Computed values

L12 Fe$_3$Ge, tin replacing iron (Sn$_\text{Fe}$), 8.33% Sn by PBEsol -> density of states within about 0.4 eV of the Fermi level 1.030 states/eV per atom, spin polarisation near the Fermi level -23.48 %, net spin moment of the cell 18.29 μB, largest spin moment on one atom 2.571 μB
Hf$_4$RhPd$_3$ intermetallic (Pm, No. 6) by BEEF-vdW -> density of states within about 0.4 eV of the Fermi level 0.805 states/eV per atom
TiRuGe (Pnma) by SOGGA -> density of states within about 0.4 eV of the Fermi level 0.596 states/eV per atom
Co3AuN (Pm-3m), Mn substituting for Au, 1 in 8 by WC -> density of states within about 0.4 eV of the Fermi level 1.067 states/eV per atom, spin polarisation near the Fermi level -55.86 %, net spin moment of the cell 35.41 μB, largest spin moment on one atom 3.417 μB
Au$_2$Ag$_7$Sn$_3$ intermetallic (Amm2, No. 38), gallium replacing tin (Ga$_\text{Sn}$) (next to 6 Ag and 6 Sn), 1 in 9 by PBEsol -> density of states within about 0.4 eV of the Fermi level 0.298 states/eV per atom
Ti$_3$C$_2$Si MAX phase, germanium replacing carbon (Ge$_\text{C}$), 1 in 16 by r2SCAN+D3(BJ)-ATM -> density of states within about 0.4 eV of the Fermi level 0.312 states/eV per atom
MgHf$_2$Zr intermetallic (P4mm, No. 99) by r2SCAN -> density of states within about 0.4 eV of the Fermi level 0.868 states/eV per atom
CoPtPdCu intermetallic (P4mm, No. 99), iron replacing cobalt (Fe$_\text{Co}$), 1 in 8 by r2SCAN+rVV10 -> density of states within about 0.4 eV of the Fermi level 0.639 states/eV per atom, spin polarisation near the Fermi level -48.66 %, net spin moment of the cell 22.35 μB, largest spin moment on one atom 3.448 μB
Ba2SrMg (P4mm) by r2SCAN+D3(BJ) -> density of states within about 0.4 eV of the Fermi level 1.290 states/eV per atom
Zn$_3$Al intermetallic (I4/mmm, No. 139), neutral zinc-on-aluminum antisite defect (Zn$_\text{Al}$), 32-atom cell by PBEsol -> density of states within about 0.4 eV of the Fermi level 0.300 states/eV per atom
PdCu5Zn6 (C2/m), In substituting for Zn (next to 6 Cu, 2 Pd and 4 Zn), 1 in 18 by PBEsol -> density of states within about 0.4 eV of the Fermi level 0.257 states/eV per atom
NbPtGe (P-6m2), neutral Ge-on-Nb antisite, 36-atom cell by LAK -> density of states within about 0.4 eV of the Fermi level 0.564 states/eV per atom